Computed values

Compound, Symmetry, Method, Electronic DOS in a window of about ±0.2 eV centered on the Fermi energy [states/eV per atom], Fermi velocity averaged over the Fermi surface [10⁵ m/s]
kotulskite (PdTe), P63/mmc, HSE12s, 0.414, 6.814